Calculated properties

Ni_2 on single-layer MoSe2, most stable structure located, not reacted with the substrate
functional: r²SCAN+rVV10
remark: this method missed its lab check; rests on an intact structure that is metastable against reacting with the surface
binding energy per atom relative to isolated adatoms (positive = bound): -0.06 eV
binding energy of one atom to the rest of the adsorbed cluster, relative to an isolated adatom (positive if bound): -0.12 eV
E/atom above the bulk metal: 2.07 eV
cluster binding energy per atom with respect to atoms in vacuum (> 0 if bound): 2.78 eV